At the r2SCAN meta-GGA level, Ca4Al6WO16 in I-4 shows a mean electron effective mass of 0.56 m_e. According to r2SCAN+rVV10, Ba3Ce2ZrAs6 in No. 12 has a mean electron effective mass of 1.10 m_e. According to r2SCAN+rVV10, Cs2Li2GeS4 in P-1 has a mean electron effective mass of 0.66 m_e. According to r2SCAN+rVV10, NaUBr6 in No. 15 has a mean electron effective mass of 38.00 m_e. At the r2SCAN meta-GGA level, Li2PbHgF8 in No. 12 shows a mean electron effective mass of 0.81 m_e. According to r2SCAN meta-GGA, NaTl3Cu4Te2O12 in No. 12 has a mean electron effective mass of 2.80 m_e. At the r2SCAN+rVV10 level, C7H13Cl3HgN2 in No. 9 shows a mean electron effective mass of 2.70 m_e. According to r2SCAN+U+rVV10, VClF in C2/m has a mean electron effective mass of 3.00 m_e. According to r2SCAN+rVV10, Tl3Bi3US8 in No. 166 has a mean electron effective mass of 0.24 m_e. According to r2SCAN meta-GGA, HgZnS2 in Pmn21 has a mean electron effective mass of 0.13 m_e. According to r2SCAN+U, langasite-type Ba3Fe3NbSi2O14 has a mean electron effective mass of 12.00 m_e. At the r2SCAN+rVV10 level, CsLiPbS2 in C2/m shows a mean electron effective mass of 0.51 m_e.